Simulation summary

MnPtCu2 in I4/mmm, tetragonal; HISS; net magnetic moment 1.1 μB per atom
Ni7Ge in Fm-3m, cubic; PBEsol+SOC; net magnetic moment 0.3 μB per atom